Calculated properties

Within r²SCAN+rVV10//rev-vdW-DF2, the reaction HCOOH* → HCO* + OH* on Rh(111) precovered with 1.9 acac per nm² (1.57 nm² cell, acac: acetylacetonate) (remark: the same calculation in rev-vdW-DF2 missed its lab check on clean surfaces' barriers; the slab's lower magnetic state isn't used; the clean surface's value is doubtful; the clean surface's cell may differ in width) is found to have an energy of the transition state less that on the clean surface, both relative to the gas of -0.19 eV. Within r²SCAN+rVV10//rev-vdW-DF2, the reaction HCOOH* → HCOO* + H* on Ru(10-15) precovered with 1.2 DMBD per nm² (1.69 nm² cell, dmbd: 2,3-dimethylbutadiene) (remark: the same calculation in rev-vdW-DF2 missed its lab check on clean surfaces' barriers; the clean surface's cell may differ in width) is found to have an energy of the transition state less that on the clean surface, both relative to the gas of -0.05 eV.